Hf0.5Zr0.5O2 in the monoclinic P21/c phase with cation-site fractions of 3.12% Al and 3.12% Sc and a compensating O-site vacancy fraction of 1.56%, no applied stress, one SQS realization with cell contents Hf15Zr15AlScO63; r²SCAN+rVV10; ⟨Z*⟩ of Al 3.34 e; ⟨Z*⟩ of Hf 5.14 e; ⟨Z*⟩ of Zr 5.22 e; ⟨Z*⟩ of Sc 3.96 e; ⟨Z*⟩ of O -2.58 e
SiClF3/NiSi2(111) (Si-terminated); detailed balance with unit sticking on optB88-vdW//rev-vdW-DF2 (remark: the same calculation in rev-vdW-DF2 missed its lab check on binding energies); log₁₀ of the desorption rate coefficient in s⁻¹ at 200 °C 12.6; log₁₀ of the desorption rate coefficient in s⁻¹ at 300 °C 13.0; log₁₀ of the desorption rate coefficient in s⁻¹ at 400 °C 13.3
the reaction SiC* → C* + Si* on Al/Ir-terminated IrAl(110); r²SCAN+rVV10//rev-vdW-DF2 (remark: not checked against measurements); energy of reaction with all species adsorbed separately -0.37 eV
a-In–Ga–Zn–O with cation ratio In:Ga:Zn = 1:1:2, Zn atom (bonded to 4 O; to 5 O without the defect; 2.33 Å from the defect) at an O vacancy holding one H (charge -1; as H on metal; the missing O was bonded to 1 In, 1 Ga and 2 Zn; nearest metals Zn at 2.0 Å, Ga at 2.0 Å, In at 2.1 Å, Zn at 2.3 Å and Zn at 3.4 Å); LAK on r²SCAN geometries (remark: such values missed their lab check; a learned potential made the glass; it may ionize in a larger cell; metals trap two of the electrons, and in HSE06 such forms are almost never as stable as charge +1); nuclear quadrupole coupling constant C_Q of ⁶⁷Zn 23.7 MHz
bare (0001) surface of α-Al2O3, surface Al atom (bonded to 3 O, and to F of the adsorbate; 0.2 Å above the adsorbate-free surface's top heavy atom) beside intact adsorbed CF3COOH, at a coverage of 0.73/nm²; r²SCAN ΔSCF on r²SCAN+rVV10 geometries (remark: its lab check passed, but had no case like this; its calibration, in a metal, may not carry over; at best metastable, as a reacted form is lower; a bond of the surface opens); Al 2p3/2 core-level binding energy (CLBE, from the surface's pre-adsorption vacuum level, aligned to one measured peak) 78.97 eV
rhombohedral Al5Mo (R-3c), Al_i; PBEsol + transition-state theory with r²SCAN vibrations (remark: the same calculation in r2SCAN missed its lab check on diffusion in compounds; a lower path may exist); log10(D_defect,c / cm² s⁻¹) at 300 °C -5.0
amorphous Si3N4 with 4.3 NH2 and 4.3 NH per 100 Å² of surface, RuO4 adsorbed on a full inhibitor layer of butanoic acid (bound by nPrCOOH + NH2* → C4H7O2* + NH3; 4.3 per nm²), 1.16 nm² of surface per supercell; optB88-vdW//r²SCAN+rVV10 (remark: not checked against measurements; one patch of a glass that a learned potential made; the slab has a lower form); energy change on adsorption of the intact molecule (negative if bound) -0.65 eV
amorphous In-Zn mixed oxide with a molar In-to-Zn ratio of 1:3, O atom (bonded to 1 In and 4 Zn; 2.73 Å from the defect) at interstitial H (charge -1; as H on metal; nearest metals Zn at 1.7 Å, Zn at 1.7 Å, Zn at 2.9 Å, In at 2.9 Å and Zn at 3.1 Å); r²SCAN (remark: not checked against measurements; a learned potential made the glass; usually not the lowest form at this charge; without the cell's charged background, about 0.2 eV higher per unit of positive charge; with the core hole its sign may differ); ΔE_B(O 1s, initial state) with respect to the pristine-film O average 0.02 eV; O 1s binding energy shift in the initial-state approximation, relative to the same atom without the defect -0.32 eV
NH2* on Al/Ni-terminated NiAl(110), slab area 0.94 × 10⁻¹⁴ cm² per cell; rev-vdW-DF2 (remark: not checked against measurements; the surface itself rearranges); average formation energy per adsorbate at a coverage of 10.7 nm⁻², relative to gas-phase NH3 and H2 -0.31 eV; average formation energy per adsorbate at a coverage of 12.8 nm⁻², relative to gas-phase NH3 and H2 -0.19 eV
pair of neutral Nb and I atoms in vacuum, lowest electronic state found, interaction energy divided by the bare nuclear Coulomb repulsion; scalar-relativistic r²SCAN (remark: not checked against measurements); screening function χ at an internuclear separation of 0.35 Å 0.0944; screening function χ at an internuclear separation of 0.4 Å 0.0741; screening function χ at an internuclear separation of 0.45 Å 0.0599; screening function χ at an internuclear separation of 0.5 Å 0.0495; screening function χ at an internuclear separation of 0.6 Å 0.0343; screening function χ at an internuclear separation of 0.7 Å 0.0233
the gas-phase reaction SiH2I2 → SiH2I + I; a collision-limit estimate on ωB97M(2)//PBE0-D3(BJ) (remark: not checked against measurements); upper limit of log10 k∞ (k∞ in s⁻¹) at 200 °C -16.4; upper limit of log10 k∞ (k∞ in s⁻¹) at 300 °C -10.6; upper limit of log10 k∞ (k∞ in s⁻¹) at 400 °C -6.5
a shorted capacitor of tetragonal (P4mm) BaTiO3 (001) between Au(001) electrodes, 16 cation planes thick, ending in TiO2 below and BaO above, fcc Au strained to fit the film, abrupt single-domain model, polarized toward the top interface, planes counted from the interface that the polarization points away from; r²SCAN+rVV10 (remark: not checked against measurements); N(E_F) in cation plane 1 0.052 per eV per cation; N(E_F) in cation plane 2 0.0036 per eV per cation; N(E_F) in cation plane 3 0.0048 per eV per cation; N(E_F) in cation plane 4 6e-05 per eV per cation; N(E_F) in cation plane 5 0.00032 per eV per cation; N(E_F) in cation plane 6 2.1e-06 per eV per cation